bare W(110), C atom (in C8H24N4Ta; bonded to 3 H and N; one of 8 alike) of the adsorbed product of the step Ta(NMe2)5 → Ta(NMe2)4* + NMe2*, coverage 0.88 per nm² by RPBE ΔSCF on r2SCAN+rVV10 geometries (remark: not checked against measurements; the product may have lower forms) => C 1s XPS chemical shift vs. C bonded to 3 H and N in gas-phase Ta[N(CH3)2]5 (adsorbate-free surface work function added) -0.23 eV
a C dangling bond (backed by three C) near the interface of SiO2 on diamond(111), 0.7 Å into the diamond from interface 1, total charge 0, reaction: C• + HF → C-F + H by LC-ωPBE (remark: one path at one site in one model; not checked against measurements) => IS energy referenced to the separated reactants, neutral dangling bond and gas-phase HF 0.00 eV, TS energy referenced to the separated reactants, neutral dangling bond and gas-phase HF 3.44 eV, energy of the final state with respect to the neutral dangling bond plus free HF 2.08 eV, reaction energy from isolated reactants to isolated products 1.96 eV
Zr at the Σ13 (431)[1̄11] STGB in fcc Cu, Cu substitutional site, 1.3 Å off the boundary plane, 1 solute/0.98 nm² by r2SCAN (remark: this method missed its lab check) => solute binding energy relative to a substitutional site in bulk Cu, negative if bound -0.63 eV
bare Al(111) surface, band of the rock of CH3 bonded to N (the 2nd highest in wavenumber of 3 such; 4 modes per cell) at the reacting site after the step Hf(NMe2)4 → Hf(NMe2)3* + NMe2*, computational cell 1.1 nm² in area by r2SCAN+rVV10 (remark: not checked against measurements; the product may have lower forms) => infrared intensity per cell for polarization perpendicular to the surface 6.2 km/mol
O vacancy near the interface of HfO₂/SiO₂ on Si(110), 0.5 Å into the amorphous SiO2 from interface 1, the upper (110) face of Si against SiO2, total charge 0, reaction: Si-Si + H2O → Si-OH + H-Si by HSE06 (remark: one path at one site in one model; more than one step, with one saddle converged; not checked against measurements) => TS energy referenced to the separated reactants, neutral site and gas-phase H₂O 3.22 eV
O vacancy plus H close to the interface between monoclinic-phase HfO₂(001) and amorphous SiO₂, 2.0 angstroms inside the SiO₂ (amorphous) from interface 1 by HISS (remark: one site in one model; a metastable level in HSE06; includes a wider rearrangement of the stack; the same calculation in HSE06 missed its lab check) => defect level (0/-1) measured from the valence band edge of monoclinic HfO₂ 4.37 eV
m-HfO₂, defect pair of a H interstitial defect and substitutional W on the Hf site, charge -1, spin 1, about C1 symmetry, nucleus: O with 2 Hf at 2.04 to 2.06 Å and 1 W at 2.18 Å, 2.18 Å from the atom with the most spin by r2SCAN on HSE06 geometries (remark: the sign means little, as η is near 1) => ¹⁷O nuclear quadrupole coupling e²Qq/h 1.52 MHz
a-SiO₂ with 4.1 Si-CH₃ groups/nm², etch step (*O)2Si(CH3)2 + HF(g) + NH3(g) → (*O)2SiF(CH3) + CH4(g) + NH3(g) (HF replacing CH3, with NH3 as the proton's relay), 1.45 nm² slab cell, reaction at the Si with starting bonds of 1.64 and 1.65 Å to O and 1.84 and 1.85 Å to C, of which the 1.84 Å one is cleaved by transition-state theory on r2SCAN+rVV10 (remark: this method missed its lab check on barriers; a higher saddle may lie on the way; may include the release of crowding strain; one patch of a glass that a learned potential made; one site of one small amorphous model) => log10 of the rate constant in s⁻¹ for passage from the adsorbed state through the TS at 25 °C -13.3, log10 of the rate constant in s⁻¹ for passage from the adsorbed state through the TS at 250 °C -2.8